Calculated properties

MS-B86bl gives Ga2IBr (space group C2/m) a directionally averaged hole effective mass (harmonic mean) of 0.173 m0.

PBEsol gives AlRu6Ti5 (space group Immm) a compression modulus of 232 GPa.